Crystal  Symmetry  System  Method  Remark  Result
beta-Ga2O3  C2/m  Ti on Ga's site, charge +1, on the Ga site with 6 O at 1.94 to 2.08 Å, atom: O with 2 Ga at 1.87 to 2.03 Å and 1 Ti at 1.88 Å, 1.9 Å from the defect  HSE06 ΔSCF on r2SCAN geometries  such values missed their lab check  ΔEB(O 1s) relative to the same site in the perfect lattice 0.74 eV; O 1s core-level binding energy shift relative to the average over O sites in the perfect crystal 0.51 eV
amorphous HfO2 film on amorphous InGaZnO4  -  O atom (bonded to 1 H at 0.97 Å and 2 In at 2.11 to 2.14 Å; bonded to the added H; 5.0 Å into the amorphous InGaZnO4 from the interface) at interstitial H (charge +1; 5.8 Å into the amorphous InGaZnO4 from the interface) in a stack  PBEsol ΔSCF on HSE06 geometries  atoms' shifts narrowly missed their lab check; one small model of the interface; includes a wider rearrangement of the stack  XPS binding-energy shift of O 1s from the same atom's defect-free value 1.68 eV; initial-state part of the defect-induced O 1s BE shift (same atom, with vs. without the defect) 0.92 eV; final-state (screening) contribution to the O 1s binding energy shift relative to the same atom in the defect-free structure 0.76 eV
amorphous InGaZnO4 (a-InGaZnO4)  -  O atom (of a hydroxyl; neighbours Ga at 1.88 Å (which has 4 O), Zn at 2.10 Å (5 O), Zn at 2.23 Å (5 O); H at 0.973 Å; 0.97 Å from the defect) at interstitial H (charge +1; as a hydroxyl; nearest metals Ga at 2.4 Å, Zn at 2.5 Å, Zn at 2.7 Å, Zn at 2.8 Å and Ga at 2.9 Å)  LAK ΔSCF on r2SCAN geometries  a learned potential made the glass; includes a lasting rearrangement of the glass; without the cell's charged background, about 0.2 eV higher per unit of positive charge  XPS chemical shift ΔEb of the O 1s level relative to its mean in the defect-free film 1.93 eV
(101) face of alpha-cristobalite SiO2 carrying 4.9 hydroxyls per square nanometre as single silanols  -  O atom (in Cl2HMoO2; bonded to H and Mo; donating an H bond to O) of the adsorbed product of the step O-MoOCl3* + H2O → O-MoOCl2(OH)* + HCl (earlier: MoOCl4 binds at O-H and loses Cl as HCl), adsorbed at a surface density of 0.61 × 10¹⁴ per cm²  HSE06 ΔSCF on r2SCAN+rVV10 geometries  not checked against measurements; the product may have lower forms  O 1s binding energy minus that of O bonded to Mo in gaseous MoOCl4 -1.70 eV
amorphous Y2O3 film on amorphous SiO2  -  O atom (bonded to 1 Si at 1.59 Å and 1 Y at 2.17 Å with an angle of 139°; 0.5 Å into the amorphous SiO2 from the interface) in a stack  HSE06 ΔSCF  atoms' shifts narrowly missed their lab check; one small model of the interface; includes this model's interface dipole  O 1s BE shift (reference: mean peak position inside the amorphous Y2O3 film) 1.06 eV
amorphous mixed oxide of indium, gallium and zinc in the atomic proportions 1:2:1  -  O atom (of a hydroxyl; neighbours Ga at 2.05 Å (which has 5 O), In at 2.15 Å (3 O); H at 0.969 Å; 0.97 Å from the defect) at interstitial H (charge -1; as a hydroxyl; nearest metals Ga at 2.4 Å, In at 2.5 Å, Ga at 3.0 Å, In at 3.3 Å and Ga at 3.3 Å)  HSE06 ΔSCF on r2SCAN geometries  a learned potential made the glass; metals trap two of the electrons, and in HSE06 such forms are almost never as stable as charge +1; includes a lasting rearrangement of the glass; without the cell's charged background, about 0.2 eV higher per unit of positive charge  XPS chemical shift ΔEb of the O 1s level relative to its mean in the defect-free film 1.06 eV
amorphous indium gallium oxide with an atomic In:Ga ratio of 1:2  -  O atom (neighbours Ga at 1.83 Å (which has 5 O), Ga at 1.86 Å (4 O), In at 2.37 Å (3 O); 3.74 Å from the defect) at an O vacancy holding one H (charge -1; as H on metal; the missing O was bonded to 1 In and 3 Ga; nearest metals In at 2.0 Å, Ga at 2.1 Å, Ga at 2.2 Å, Ga at 2.4 Å and Ga at 3.2 Å)  HSE06 ΔSCF on r2SCAN geometries  not checked against measurements; a learned potential made the glass; metals trap two of the electrons, and in HSE06 such forms are almost never as stable as charge +1; without the cell's charged background, about 0.2 eV higher per unit of positive charge  XPS chemical shift ΔEb of the O 1s level relative to its mean in the defect-free film -0.37 eV
monoclinic HfO2(010) sandwiched between TiN(001) electrodes  -  O atom (bonded to 4 Hf at 2.18 to 2.65 Å; 2.1 Å from the defect's centre; 3.8 Å into the monoclinic HfO2(010) from the electrode's outer plane) at interstitial H (1.7 Å into the monoclinic HfO2(010) from the electrode's outer plane) in a stack  PBEsol ΔSCF on r2SCAN geometries  atoms' shifts narrowly missed their lab check; one small model of the interface; the stack has a lower, rebuilt form; includes a wider rearrangement of the stack; atoms move off their sites; the shift's zero is unsure by a few tenths of an eV  ΔEB(O 1s) with respect to the mean EB 3 to 5.5 Å from the metal in monoclinic HfO2(010) without the defect -0.42 eV; O 1s initial-state BE shift relative to the average for atoms between 3 and 5.5 Å from the metal in pristine monoclinic HfO2(010) 0.01 eV; final-state (screening) component of the O 1s binding-energy shift with respect to the mean peak position 3–5.5 Å from the metal in monoclinic HfO2(010) without the defect -0.43 eV
Ir(111) slab with a p(2×2) array of O adatoms in threefold fcc positions (¼ monolayer)  -  O atom (in C2F3O2; bonded to C, and to Ir of the surface; one of 2 alike) of reacted CF3COOH (split into C2F3O2 (on Ir) and H (on O)), adsorbed at a surface density of 0.98 × 10¹⁴ per cm²  RPBE ΔSCF on r2SCAN+rVV10 geometries  not checked against measurements; other products may be lower  ΔEB(O 1s) relative to C-bonded O in CF3COOH gas with the surface's pre-adsorption work function added -2.05 eV
SiO2 on Si(110)  -  O atom (bonded to 2 Si at 1.63 to 1.67 Å with an angle of 127°; 3.3 Å from the defect's centre; 0.9 Å into the amorphous SiO2 from the interface) at a Si dangling bond (backed by three Si, a centre of the Pb family) (charge 0; spin moment 1 μB; 0.9 Å into the Si from the interface) in a stack  PBEsol ΔSCF on HSE06 geometries  atoms' shifts narrowly missed their lab check; one small model of the interface; the mean of any spin-split line  oxygen 1s binding energy minus its average over the interior of the amorphous SiO2 lacking the defect -1.05 eV
amorphous HfO2 between Ti3AlC(001) electrodes  -  O atom (bonded to 3 Hf at 1.97 to 2.08 Å; 4.1 Å into the amorphous HfO2 from the electrode's outer plane) in a stack  PBEsol ΔSCF on r2SCAN geometries  atoms' shifts narrowly missed their lab check; one small model of the interface; the stack's own moments are left out; the shift's zero is unsure by a few tenths of an eV  EB − ⟨EB⟩ for O 1s (average taken in amorphous HfO2, 3–5.5 Å from the metal) -0.21 eV; initial-state term of ΔEB(O 1s) relative to the mean EB at 3–5.5 Å from the metal in the a-HfO2 -0.23 eV; total minus initial-state O 1s core-level shift (both relative to the mean line in amorphous HfO2 at 3 to 5.5 Å from the metal) 0.02 eV
HfO2/SiO2 bilayer on (001)-oriented Si0.75Ge0.25 epitaxially strained to the Si lattice  -  O atom (bonded to 2 Si at 1.62 Å with an angle of 147°; 2.5 Å into the amorphous SiO2 from the Si0.75Ge0.25/SiO2 interface at the channel's upper face) in a stack  PBEsol ΔSCF on HSE06 geometries  atoms' shifts narrowly missed their lab check; one small model of the interface; the alloy is an ordered stand-in  O 1s core-level shift (CLS) from the average BE inside the amorphous SiO2 covering the channel's upper face 0.01 eV; initial-state contribution to the O 1s core-level shift relative to the mean line position inside the amorphous SiO2 on the upper face of the channel -0.03 eV; final-state shift ΔE_final(O 1s) from the mean line inside the a-SiO2 on the upper channel surface 0.04 eV
Si(100)-2×1 surface saturated with H–Si–Si–NH2 dimers, all oriented the same way within a row  -  O atom (bonded to 2 Si of the surface) of reacted H2O2 (split into H2O (with no bond to the surface) and O (on Si)), adsorbed at a surface density of 0.85 × 10¹⁴ per cm²  HSE06 ΔSCF on r2SCAN+rVV10 geometries  not checked against measurements; other products may be lower  O 1s XPS chemical shift vs. O bonded to both H and O in the free H2O2 molecule -5.43 eV
amorphous mixed oxide of indium, gallium and zinc in the atomic proportions 5:1:6  -  O atom (neighbours Zn at 1.91 Å (which has 3 O), Ga at 2.00 Å (5 O), In at 2.20 Å (7 O), In at 2.55 Å (5 O); 2.71 Å from the defect) at an O vacancy holding one H (charge -1; as H on metal; the missing O was bonded to 3 In; nearest metals In at 1.9 Å, In at 2.2 Å, In at 2.4 Å, In at 2.5 Å and Ga at 3.6 Å)  LAK ΔSCF on r2SCAN geometries  not checked against measurements; a learned potential made the glass; it may ionize in a larger cell; metals trap two of the electrons, and in HSE06 such forms are almost never as stable as charge +1; includes a lasting rearrangement of the glass; without the cell's charged background, about 0.2 eV higher per unit of positive charge  XPS chemical shift ΔEb of the O 1s level relative to its mean in the defect-free film 0.06 eV
amorphous indium gallium oxide with an atomic In:Ga ratio of 1:1  -  O atom (of a hydroxyl; neighbours Ga at 1.94 Å (which has 4 O), In at 2.15 Å (5 O); H at 0.970 Å; 0.97 Å from the defect) at interstitial H (charge -1; as a hydroxyl; nearest metals Ga at 2.4 Å, In at 2.6 Å, Ga at 2.9 Å, Ga at 3.0 Å and Ga at 3.1 Å)  HSE06 ΔSCF on r2SCAN geometries  a learned potential made the glass; metals trap two of the electrons, and in HSE06 such forms are almost never as stable as charge +1; includes a lasting rearrangement of the glass; without the cell's charged background, about 0.2 eV higher per unit of positive charge  XPS chemical shift ΔEb of the O 1s level relative to its mean in the defect-free film 1.49 eV
hydroxylated h-La2O3(0001) with 10.0 OH nm⁻²  -  surface O atom (bonded to 3 La, and to Si of the adsorbate; 0.1 Å below the adsorbate-free surface's top heavy atom) beside the adsorbed product of the step O-H* + SiMe3(NMe2) → O-SiMe3* + HNMe2, adsorbed at a surface density of 0.83 × 10¹⁴ per cm²  r2SCAN ΔSCF on r2SCAN+rVV10 geometries  its lab check passed, but had no case like this; one of several forms of this termination; the surface is metastable, as it has a lower form; the substrate's O line converged slowly; the product may have lower forms; a little less sure, as it converged slowly  O 1s binding energy shift relative to the substrate peak 1.80 eV; final-state component of the O 1s CLS (referenced to the substrate line) 0.95 eV
OH-terminated m-ZrO2(-111) (4.5 bridging OH nm⁻²)  -  O atom (bonded to H and C, and to Zr of the surface; donating an H bond to O) of intact adsorbed hexafluoroacetylacetone (enol), adsorbed at a surface density of 0.75 × 10¹⁴ per cm²  r2SCAN ΔSCF on r2SCAN+rVV10 geometries  not checked against measurements; at best metastable, as a reacted form is lower; a bond of the surface opens  core-level O 1s binding-energy shift (relative to O bonded to H and C in gaseous Hhfac) -2.33 eV; initial-state part of the O 1s shift (relative to O bonded to H and C in gaseous Hhfac) -1.04 eV; final-state (screening) part of the O 1s shift (relative to O bonded to H and C in gaseous Hhfac) -1.29 eV
SiO2 on Si0.75Ge0.25(001) strained to Si  -  O atom (bonded to 2 Si at 1.61 to 1.67 Å with an angle of 130°; 3.5 Å from the defect's centre; 1.3 Å into the amorphous SiO2 from the interface) at an O vacancy with added F (charge 0; spin moment 1 μB; 3.8 Å into the amorphous SiO2 from the interface) in a stack  r2SCAN ΔSCF on HSE06 geometries  atoms' shifts narrowly missed their lab check; one small model of the interface; the alloy is an ordered stand-in; the mean of any spin-split line  XPS binding-energy shift of O 1s from the same atom's defect-free value -0.27 eV
clean Ta(110)  -  O atom (in OH; bonded to H, and to 3 Ta of the surface) of reacted acetic acid (split into C2H3O (on Ta) and OH (on Ta)), adsorbed at a surface density of 0.81 × 10¹⁴ per cm²  RPBE ΔSCF on r2SCAN+rVV10 geometries  not checked against measurements; other products may be lower  O 1s BE shift (adsorbate-free surface WF added, ref. O bound to H and C in AcOH gas) -2.64 eV
amorphous mixed oxide of indium, gallium and zinc in the atomic proportions 3:1:2  -  O atom (neighbours Zn at 1.89 Å (which has 4 O), Zn at 1.99 Å (5 O), In at 2.15 Å (5 O), In at 2.39 Å (4 O); 3.57 Å from the defect) at an O vacancy (charge 0; the missing O was bonded to 2 In and 1 Ga; nearest metals In at 1.7 Å, In at 1.9 Å, Ga at 2.3 Å, In at 3.3 Å and In at 3.7 Å)  r2SCAN ΔSCF  not checked against measurements; a learned potential made the glass; it may ionize in a larger cell  XPS chemical shift ΔEb of the O 1s level relative to its mean in the defect-free film -0.46 eV
clean Rh(111)  -  O atom (bonded to Mo, and to Rh of the surface; one of 2 alike) of intact adsorbed MoO2Cl2, adsorbed at a surface density of 1.01 × 10¹⁴ per cm²  r2SCAN ΔSCF on r2SCAN+rVV10 geometries  not checked against measurements; at best metastable, as a reacted form is lower  ΔEB(O 1s) relative to Mo-bonded O in MoO2Cl2 gas with the surface's pre-adsorption work function added -3.33 eV; O 1s initial-state shift vs. Mo-bound O in MoO2Cl2(g), adsorbate-free surface work function added -0.32 eV; final-state component ΔE_final of the O 1s shift from O bonded to Mo in MoO2Cl2 gas, after addition of the work function of the surface without adsorbate -3.01 eV
HfO2 (amorphous) on WSe2 (monolayer)  -  O atom (bonded to 3 Hf at 2.08 to 2.13 Å; 1.5 Å into the amorphous HfO2 from the interface) in a stack  r2SCAN ΔSCF on HSE06+D3(BJ) geometries  atoms' shifts narrowly missed their lab check; one small model of the interface  O 1s BE shift (reference: mean peak position inside the amorphous HfO2 film) -0.14 eV
Al0.25Ga0.75N(0001)–Al2O3 interface structure  -  O atom (bonded to 3 Al at 1.76 to 1.86 Å; 3.2 Å from the defect's centre; 5.2 Å into the amorphous Al2O3 from the interface at the Ga face (0001) of Al0.25Ga0.75N) at an O vacancy (charge +2; 3.9 Å into the amorphous Al2O3 from the interface at the N face (000-1) of Al0.25Ga0.75N) in a stack  HSE06 ΔSCF  atoms' shifts narrowly missed their lab check; one small model of the interface; the glass has partly ordered; includes a wider rearrangement of the stack; atoms move off their sites  oxygen 1s binding energy minus its average over the interior of the amorphous Al2O3 lacking the defect 1.18 eV
2H-WSe2  P63/mmc  missing tungsten atom adjacent to a substitutional oxygen impurity at the selenium site (v_W–O_Se), 2H polytype, at the measured lattice, charge -2, atom: O with 2 W at 1.95 to 1.97 Å, part of the defect  PBEsol ΔSCF on r2SCAN geometries  such values missed their lab check; the ground state's spin is unsure; less sure, as charge may have moved towards the hole  O 1s core-level shift with respect to O_Se in the 0 charge state -1.74 eV
amorphous Al2O3 on monolayer MoS2  -  O atom (bonded to 1 H at 0.95 Å and 2 Al at 1.77 to 1.98 Å; 3.0 Å from the defect's centre; 2.2 Å into the amorphous Al2O3 from the interface) at an O dangling bond (backed by one Al) with F in place of the O (charge 0; 0.8 Å into the amorphous Al2O3 from the interface) in a stack  r2SCAN ΔSCF on HSE06+D3(BJ) geometries  atoms' shifts narrowly missed their lab check; one small model of the interface  XPS binding-energy shift of O 1s from the same atom's defect-free value 0.58 eV
amorphous In-Zn oxide (In:Zn = 2:1)  -  O atom (neighbours Zn at 1.92 Å (which has 4 O), Zn at 1.97 Å (4 O), Zn at 2.03 Å (4 O), In at 2.22 Å (6 O); 2.7 Å from the defect) at an O vacancy holding two H (charge 0; as two H on metals; the missing O was bonded to 2 In and 2 Zn; nearest metals In at 2.1 Å, Zn at 2.2 Å, Zn at 2.3 Å, In at 2.3 Å and Zn at 3.3 Å)  r2SCAN ΔSCF  not checked against measurements; a learned potential made the glass  XPS chemical shift ΔEb of the O 1s level relative to its mean in the defect-free film -0.25 eV
bare α-Al2O3(0001)  -  O atom (bonded to H and C) of intact adsorbed EtCOOH, coverage 0.73 per nm²  r2SCAN ΔSCF on r2SCAN+rVV10 geometries  not checked against measurements; at best metastable, as a reacted form is lower; less sure, as electrons probably drifted into a level that the hole pulls down  core-level O 1s binding-energy shift (relative to O bonded to H and C in gaseous EtCOOH) 1.03 eV; final-state (screening) part of the O 1s shift (relative to O bonded to H and C in gaseous EtCOOH) -0.93 eV
amorphous mixed oxide of indium, gallium and zinc in the atomic proportions 2:2:1  -  O atom (neighbours Ga at 1.92 Å (which has 4 O), In at 2.15 Å (6 O), In at 2.36 Å (6 O), In at 2.39 Å (6 O); 2.35 Å from the defect) at interstitial H (charge -1; as H on metal; nearest metals Ga at 1.5 Å, Ga at 2.5 Å, In at 2.6 Å, In at 3.0 Å and In at 3.1 Å)  r2SCAN ΔSCF  not checked against measurements; a learned potential made the glass; usually not the lowest form at this charge; includes a lasting rearrangement of the glass; without the cell's charged background, about 0.2 eV higher per unit of positive charge  XPS chemical shift ΔEb of the O 1s level relative to its mean in the defect-free film -0.23 eV
Cu2O  Pn-3m  substitutional magnesium impurity at the copper site (Mg_Cu), charge +1, atom: O with 3 Cu at 1.85 to 1.87 Å and 1 Mg at 1.94 Å, 1.6 Å from the defect  PBEsol ΔSCF on r2SCAN geometries  such values missed their lab check  O 1s core-level binding energy shift from the defect-free crystal 0.11 eV
amorphous In-Ga-Zn oxide (In:Ga:Zn = 4:2:3)  -  O atom (of those within 4 Å) whose 1s level changes most at an O vacancy (charge 0)  LAK ΔSCF on r2SCAN geometries  not checked against measurements; a learned potential made the glass; some sites may ionize in a larger cell; some sites include a lasting rearrangement of the glass  ΔEB(O 1s) relative to the O average in the defect-free film (mean of 19 sites) -0.25 eV; XPS binding-energy shift of O 1s from the oxygen average in the defect-free film (lowest value among 19 sites) -0.96 eV; maximum ΔEB(O 1s) over 19 sites, referenced to the mean for O in the defect-free film 0.36 eV; 1-sigma scatter of the oxygen 1s core-electron binding energy shift (ΔCEBE) across 19 sites 0.35 eV; relative O 1s binding energy (O mean in the defect-free film set to zero), mean across the 3 sites with 3 In + 1 Zn coordination -0.20 eV; O 1s XPS binding-energy shift from the element's average in the defect-free film (mean over the 3 sites with a bonding environment of 1 In, 1 Ga and 1 Zn) -0.49 eV
amorphous gallium zinc oxide with an atomic Ga:Zn ratio of 1:2  -  O atom (neighbours Ga at 1.81 Å (which has 4 O), Zn at 1.93 Å (4 O), Zn at 1.95 Å (4 O); 3.37 Å from the defect) at an O vacancy holding one H (charge -1; as H on metal; the missing O was bonded to 2 Ga and 1 Zn; nearest metals Zn at 1.6 Å, Ga at 1.8 Å, Zn at 3.0 Å, Ga at 3.2 Å and Zn at 3.3 Å)  r2SCAN ΔSCF  not checked against measurements; a learned potential made the glass; metals trap two of the electrons, and in HSE06 such forms are almost never as stable as charge +1; without the cell's charged background, about 0.2 eV higher per unit of positive charge  XPS chemical shift ΔEb of the O 1s level relative to its mean in the defect-free film 0.20 eV
rutile SnO2  -  substitutional tungsten impurity at the tin site (W_Sn), charge +2, atom: O with 1 W at 1.93 Å and 2 Sn at 2.17 to 2.18 Å, 1.9 Å from the defect  PBEsol ΔSCF on r2SCAN geometries  such values missed their lab check  O 1s core-level binding energy shift from the defect-free crystal 1.08 eV